Simulation summary

| Compound | System | Method | Remark | ΔγGB (specific resistance change from the clean GB) [fΩ m²] | ASR (area-specific resistance) [fΩ m²] | Average probability that an electron coming from the (1 -4 1) grain is reflected [%] | Average probability that an electron coming from the (-11 -4 5) grain is reflected [%] | G/A (Landauer) [×10¹⁵ S/m²] |
|---|---|---|---|---|---|---|---|---|
| interstitial O solute atom at the Σ27 asymmetric grain boundary of bcc Mo, (1 -4 1)/(-11 -4 5), 35.4° | site ranked 64 of 87 from the most stable by a learned potential, 0.79 solute atoms per nm² | r²SCAN + Landauer transport | this method missed its lab check on pure metals' clean boundaries; the solute changed the boundary's structure | 0.139 | 1.08 | 57.2 | 56.6 | 0.5253 |